Computed values

crystal	space group	case	functional	remark	result
melt-quenched amorphous InGaZnO₄ (quench rate 270 K/ps)	-	In atom (bonded to 5 O; 3.66 Å from the defect) at an O vacancy (charge 0; the missing O was bonded to 1 In and 2 Ga; nearest metals Ga at 1.4 Å, Ga at 1.5 Å, In at 2.3 Å, In at 3.3 Å and In at 3.7 Å)	r²SCAN	such values missed their lab check, which had only other elements; a learned potential made the glass; includes a lasting rearrangement of the glass	¹¹⁵In quadrupolar coupling constant C_Q 230 MHz; quadrupolar asymmetry 0.53
diamond cubic Si	Fd3̄m	C at an interstitial site neighboring Bi at a substitutional site (Cᵢ–Bi_Si), charge +1, atom: Si with 1 C at 1.77 Å, 2 Si at 2.31 Å and 1 Bi at 2.76 Å, 1.8 Å from the defect	PBEsol ΔSCF on r2SCAN geometries	such values missed their lab check; one k-point can split like atoms by about 0.3 eV; the frozen core may make Si's shifts 10 to 20% too large	ΔBE(Si 2p) vs. defect-free bulk 0.60 eV
quartz (SiO₂)	P3₂21	F-on-O substitution neighboring an As-on-Si substitution (FO–AsSi), charge state 0, C1 symmetry	HSE06 at r2SCAN's lattice	-	d(F–Si) at the defect 1.569 Å
unsupported 6-cation-layer HfO₂ (001) slab cleaved from the monoclinic P21/c phase	-	surface loading of 2 H₂O for every 26 Å² of each face	PBEsol on r2SCAN+rVV10 geometries	not checked against measurements; sensitive to the arrangement of H	magnitude of the vacuum-level step across the film 0.01 eV
scandium copper silicide (ScCuSi)	Pnma	after r2SCAN structural relaxation, unit cell with b < a < c	r²SCAN	-	ρ₀λ product along a (constant mean free path approximation) 54.5 ×10⁻¹⁶ Ω m²; ρλ along the b axis at constant λ 28.8 ×10⁻¹⁶ Ω m²; resistivity–mean free path product for transport along c, constant-λ approximation 28.7 ×10⁻¹⁶ Ω m²; ρ0λ from the directionally averaged conductivity in the constant-mean-free-path approximation 34.1 ×10⁻¹⁶ Ω m²
thermal ALD of Ru on Ru(10-15) from Ru(C2H5)Cp(CO)2, then HCOOH	-	doses: 10 Pa for 2 s then 100 Pa for 10 s, with 5 s purges	a mean-field microkinetic model on r2SCAN+rVV10//rev-vdW-DF2 (worse than guessing on published processes)	this model missed its lab check; every site acts as a step edge in the model; the precursor already loosens a ligand as it lands; the model has no sink for the precursor's carbon, so any that stays limits growth; no sign that the precursor is stable	ALD process window, max. temperature (50–400 °C scanned) 400 °C
pyridine adsorbate on a bare Mo(110) slab	-	0.89 intact molecules per nm²	r2SCAN+rVV10	-	net charge of the adsorbed species by Bader partitioning -1.15 e; ΔΦ_ads -0.60 eV
clean (111) surface of bixbyite In₂O₃	-	ligand transfer O* + SOCl2 → O-SOCl* + Cl*, which hands Cl to a top In atom (originally bonded to 5 O), in-plane supercell area: 1.78 nm2	ωB97M-V//r2SCAN+rVV10	not checked against measurements; the barrier may be largely the molecule's release from another site; the ligand ends on another atom	activation energy Ea, referenced to the adsorbed state 0.77 eV; transition-state energy relative to the separated reactants -0.27 eV; energy barrier for the back reaction 2.54 eV
isolated P⁰–Re⁰ atom pair	-	lowest state found, referenced to the free atoms	scalar-relativistic ωB97M-V	not checked against measurements; lacks spin-orbit coupling, which matters here	interaction energy ΔE_int at 0.9 Å 194.7 eV; interaction energy ΔE_int at 1 Å 121.0 eV; interaction energy ΔE_int at 1.1 Å 76.08 eV; interaction energy ΔE_int at 1.2 Å 48.46 eV; interaction energy ΔE_int at 1.3 Å 30.11 eV; interaction energy ΔE_int at 1.4 Å 17.42 eV
W	Im-3m	S on W's site at the 1/2⟨111⟩ screw dislocation, Burgers vector 1/2⟨111⟩, line along ⟨111⟩, one defect per 8.2 Å of line	PBEsol	the same calculation in r2SCAN missed its lab check	defect–dislocation binding energy, positive for attraction 1.15 eV